Computed values

According to PBEsol, CuGaF4 (P-43m) (at 4 GPa) has a density of states within about 0.2 eV of the Fermi level of 1.287 states/eV per atom.
At the PBEsol level, SrAgO2 (Cmmm) shows a formation energy of -1.52 eV/atom.
At the r²SCAN level, TaTiSi4 (P2/c) shows a shortest distance from Ta to its first shell of neighbours of 2.581 Å and a longest distance from Ta to its first shell of neighbours of 3.228 Å.
At the r2SCAN+rVV10 level, K2Sc2O2TeS (Pmm2) (remark: doubtful: it includes the strain energy of another functional's geometry) shows a formation energy of -2.09 eV/atom.